[DFT-HSE06] ZrTi2O [Cmmm]: density of states within about 0.2 eV of the Fermi level = 0.418 states/eV per atom, mean Fermi velocity = 3.922 10⁵ m/s
[DFT-r2SCAN] ordered In0.5Ga0.5P [Cmmm]: volume = 24.2 Å³/atom